Computed values

formula	symmetry	case	functional	remark	result
ordered In0.75Ga0.25Te	Pm	2D slab, thickness of 2 layers	r2SCAN+D3(BJ)	doubtful	ionization potential 5.32 eV
Sr2Ni2SiGe	Pmm2	neutral vacancy on the Ni sublattice (next to 1 Ge and 2 Si), simulation box of 24 atoms	GGA-PBEsol	-	mean outward shift of the defect site's first shell of neighbours 0.247 Å; largest shift of a host atom 0.330 Å
delafossite PdCoO2	R-3m	(11-20) surface, 7.0 Å film	GGA-PBEsol	-	density of states within about 0.2 eV of the Fermi level 0.540 states/eV per atom
Ti2Co2NiSi4(11-20) slab	P3m1	film 3.7 angstroms in thickness	GGA-PBEsol	-	mean distance to the nearest neighbour 2.214 Å; distance between the film's outermost nuclei 2.562 Å; shortest distance between two atoms 2.150 Å
Hg2SiO4	Fddd	sheet, 2 layers	DFT-LDA	-	ionization potential 7.09 eV
H4MnO2BrCl	Cm	-	r²SCAN	not the ground state	calculated band gap 3.03 eV
Ag5CuSn2	Pmm2	-	r²SCAN	doubtful: it includes the strain energy of another functional's geometry	formation energy 0.06 eV/atom
GaTeCl	Pnnm	-	PBE+D4	-	calculated smallest direct gap 2.113 eV